First-principles data

Within HSE06, C5H4N4O in P21/c, monoclinic is found to have a calculated minimum direct band gap of 4.24 eV and a calculated band gap with SOC of 4.21 eV.
Ti3SCl7 in P3, trigonal was studied in HSE06, where its calculated minimum direct band gap equals 2.47 eV.
Within GW (G0W0@r2SCAN), SrCa4P8 in C2/m is found to have a calculated minimum direct band gap of 2.16 eV, a QP weight at the VBM of 0.75, a QP renormalization factor Z_CBM of 0.78, a calculated band gap with SOC of 2.16 eV and a calculated direct band gap with SOC of 2.16 eV.
Within r2SCAN+rVV10, CsRbPaBr6 in P-31c, trigonal is found to have a calculated minimum direct band gap of 1.27 eV and a calculated band gap with SOC of 1.02 eV.
Within r2SCAN+rVV10, Tl4TeBrF in P21/m, monoclinic is found to have a calculated minimum direct band gap of 1.52 eV and a calculated band gap with SOC of 0.94 eV.
BiTa3O9 in P21/m was studied in HSE06, where its calculated minimum direct band gap equals 4.29 eV, its calculated band gap with SOC equals 4.04 eV and its calculated direct band gap with SOC equals 4.04 eV.
KY(CN2)2 in Pbcn, orthorhombic was studied in r2SCAN, where its calculated minimum direct band gap equals 4.35 eV.
Na2AgCdBr6 in P1, triclinic was studied in HSE06, where its calculated minimum direct band gap equals 1.06 eV.
NaAt·2H2O in P-1, triclinic was studied in HSE06, where its calculated minimum direct band gap equals 4.04 eV, its calculated band gap with SOC equals 3.27 eV and its calculated direct band gap with SOC equals 3.27 eV.
Within r2SCAN, SrAgScSe3 in Pnma, orthorhombic is found to have a calculated minimum direct band gap of 1.16 eV.
Within HSE06, CuMgF6 in R-3 is found to have a calculated minimum direct band gap of 1.94 eV.
Within r2SCAN, BaLaMgSbO6 in F-43m, cubic is found to have a calculated minimum direct band gap of 3.97 eV and a calculated band gap with SOC of 3.85 eV.
Within HSE06, C30H26MnN4O4S2 in P-1, triclinic is found to have a calculated minimum direct band gap of 2.51 eV.
Within HSE06, Rb2LiRuCl6 in P-3m1, trigonal is found to have a calculated minimum direct band gap of 2.07 eV.
Ti2O3 in C2/m was studied in r2SCAN+U, where its calculated minimum direct band gap equals 1.03 eV.
BaCaAuSb in F-43m was studied in HSE06, where its calculated minimum direct band gap equals 1.27 eV, its calculated band gap with SOC equals 0.75 eV and its calculated direct band gap with SOC equals 0.98 eV.
K2Mn3Te4 in Ibam, orthorhombic was studied in r2SCAN+rVV10, where its calculated minimum direct band gap equals 1.90 eV and its calculated band gap with SOC equals 1.75 eV.
SrNiPu2N4 in Cmcm, orthorhombic was studied in HSE06, where its calculated minimum direct band gap equals 0.68 eV.
Within HSE06, CdIn2SnAs4 in I-42m, tetragonal is found to have a calculated minimum direct band gap of 0.34 eV, a calculated band gap with SOC of 0.24 eV and a calculated direct band gap with SOC of 0.24 eV.
Fe3VSb2(PO4)6 in P1, triclinic was studied in HSE06, where its calculated minimum direct band gap equals 2.50 eV and its calculated band gap with SOC equals 2.46 eV.
NaMnBO3 in C2/c, monoclinic was studied in HSE06, where its calculated minimum direct band gap equals 4.30 eV.
FrSbCl4 in C2/m, monoclinic was studied in HSE06, where its calculated minimum direct band gap equals 4.65 eV, its calculated band gap with SOC equals 4.24 eV and its calculated direct band gap with SOC equals 4.47 eV.
KTl3In2I6 in C2/m, monoclinic was studied in HSE06, where its calculated minimum direct band gap equals 2.43 eV, its calculated band gap with SOC equals 2.24 eV and its calculated direct band gap with SOC equals 2.24 eV.
Ba2PrRuO6 in Fm-3m, cubic was studied in HSE06 (remark: 4f levels left out), where its calculated minimum direct band gap equals 2.43 eV.